Q: What does GGA-PBEsol give for ZrPdAl in Imma?
A: The density is 7.437 g/cm³, the mean distance to the nearest neighbour is 2.723 Å, the lattice constant a is 5.269 Å, the lattice constant b is 5.297 Å, the lattice constant c is 7.188 Å and the mean distance from the Pd site to its 6 nearest neighbours is 2.611 Å.

Q: What does r²SCAN give for cubic ordered Cd$_{0.25}$Hg$_{0.75}$S in P$\bar{4}$3m (-3% (110) biaxial strain)?
A: The density is 6.925 g/cm³, the mean distance to the nearest neighbour is 2.531 Å, the shortest distance from Hg to its first shell of neighbours is 2.531 Å, the longest distance from Hg to its first shell of neighbours is 2.572 Å and the strain normal to the (110) plane is 3.291 %.

Task: estimate the GGA-PBEsol result for monoclinic Mg1 Se2 in C2/c.
Answer: density 4.179 g/cm³, mean distance to the nearest neighbour 2.502 Å, lattice constant a 9.987 Å, lattice constant b 4.046 Å, lattice constant c 7.380 Å and β of the conventional cell 103.7 °

Q: What does GGA-PBEsol give for USn in Pm-3m?
A: The density is 11.88 g/cm³, the mean distance to the nearest neighbour is 3.187 Å, the lattice constant a is 3.681 Å and the mean distance from the Sn site to its 8 nearest neighbours is 3.187 Å.

Task: estimate the GGA-PBEsol result for cubic cesium manganese chloride (-3% (001) biaxial strain).
Answer: density 4.038 g/cm³, mean distance to the nearest neighbour 2.657 Å, shortest distance from Cl to its first shell of neighbours 2.428 Å, longest distance from Cl to its first shell of neighbours 2.564 Å and strain normal to the (001) plane 2.429 %
Measurements on unstrained CsMnCl3 (CsMnCl3 I (rhombohedral, 9-layer), R-3m) find a density of 3.49 g/cm³ (X-ray density).

Q: What does r²SCAN give for orthorhombic Ba1 Bi1 Cu1 Se1 Te2 in Cmc2$_{1}$?
A: The density is 6.667 g/cm³, the mean distance to the nearest neighbour is 2.770 Å, the lattice constant a is 4.421 Å, the lattice constant b is 14.42 Å, the lattice constant c is 11.63 Å and the mean distance from the Bi site to its 6 nearest neighbours is 3.066 Å.

Task: estimate the r²SCAN result for tetragonal Al1 Ni1 Ru6 in P4/mmm.
Answer: density 10.85 g/cm³, mean distance to the nearest neighbour 2.607 Å, lattice constant a 3.688 Å, lattice constant c 7.788 Å and mean distance from the Ru site to its 12 nearest neighbours 2.657 Å

Task: estimate the r²SCAN result for Mo16AgAu in C2/m.
Answer: density 10.68 g/cm³, mean distance to the nearest neighbour 2.683 Å, lattice constant a 10.02 Å, lattice constant b 9.507 Å, lattice constant c 6.336 Å and β of the conventional cell 108.6 °

Task: estimate the HSE result for tetragonal Mo1 O6 Sc2 in I$\bar{4}$2m.
Answer: density 4.281 g/cm³, mean distance to the nearest neighbour 1.923 Å, lattice constant a 3.873 Å, lattice constant c 14.58 Å and mean distance from the Sc site to its 6 nearest neighbours 2.138 Å

Q: What does r²SCAN give for orthorhombic ordered Hf$_{0.5}$Zr$_{0.5}$WSi$_{2}$ in Pmmm?
A: The density is 9.839 g/cm³, the mean distance to the nearest neighbour is 2.624 Å, the lattice constant a is 3.496 Å, the lattice constant b is 4.613 Å, the lattice constant c is 7.846 Å and the mean distance from the Zr site to its 4 nearest neighbours is 2.639 Å.

Task: estimate the GGA-PBEsol result for Au6ZnGa in Pmmm.
Answer: density 16.70 g/cm³ and mean distance to the nearest neighbour 2.756 Å

Task: estimate the r²SCAN result for cubic Ga1 Ni1 W6 in Pm$\bar{3}$ (+3.6% (110) biaxial strain).
Answer: density 16.32 g/cm³, mean distance to the nearest neighbour 2.554 Å, shortest distance from W to its first shell of neighbours 2.471 Å, longest distance from W to its first shell of neighbours 3.146 Å and strain normal to the (110) plane -2.897 %

Task: estimate the GGA-PBEsol result for rhombohedral Au3 S3 Ta1 Te1 in R3m.
Answer: density 7.956 g/cm³, mean distance to the nearest neighbour 2.431 Å, lattice constant a 8.581 Å, lattice constant c 9.777 Å and mean distance from the Au site to its 6 nearest neighbours 2.682 Å

Q: What does GGA-PBEsol give for orthorhombic ordered In$_{0.5}$Al$_{1.5}$NSb in Cmm2?
A: The density is 5.005 g/cm³, the mean distance to the nearest neighbour is 2.175 Å, the lattice constant a is 6.317 Å, the lattice constant b is 8.426 Å, the lattice constant c is 5.824 Å and the mean distance from the Sb site to its 4 nearest neighbours is 2.826 Å.

Q: What does r²SCAN give for Al2Nb2C3 in C2/m?
A: The density is 5.607 g/cm³, the mean distance to the nearest neighbour is 2.114 Å, the lattice constant a is 9.930 Å, the lattice constant b is 3.119 Å, the lattice constant c is 5.320 Å and the β of the conventional cell is 97.55 °.

Task: estimate the HSE result for Ca8Bi3SbO2 in Amm2.
Answer: density 4.941 g/cm³, mean distance to the nearest neighbour 2.718 Å, lattice constant a 6.683 Å, lattice constant b 6.683 Å, lattice constant c 16.57 Å and mean distance from the Sb site to its 9 nearest neighbours 3.298 Å